First-principles data

HSE06 gives Si$_\text{C}$ in a sheet of LiCN$_{4}$H$_{2}$O (site fraction 1/4) a lattice constant a of 3.540 Å, a lattice constant b of 7.474 Å, a height between the outermost atoms of 6.833 Å, a mean distance from the doped site to its 3 nearest neighbours of 1.715 Å and a change in area per atom of 3.189 %. PBEsol predicts that Ru substituting for Fe in FePt6Cu [P4/mmm] (1 in 4) has a density of states within about 0.4 eV of the Fermi level of 0.957 states/eV per atom, a spin polarisation near the Fermi level of -6.96 %, a net spin moment of the cell of 12.51 μB and a largest spin moment on one atom of 3.259 μB. r2SCAN+D4 gives a neutral Ba interstitial in Ba5Sr4Ca4 [P-1] (26-atom cell) (remark: doubtful: the cells may differ in a second way, such as a distortion that only some of them made, so their differences needn't come from the stated change) a density of states within about 0.4 eV of the Fermi level of 1.343 states/eV per atom. PET-OMat-S (machine-learned potential) predicts that Co4Al2SiGe3 [Cm] has a bulk modulus of 148 GPa.